Hf2SnS3Se3, 2D slab, +3% biaxial strain in its plane
functional: DFT (PBEsol)
theoretical direct band gap: 0.763 eV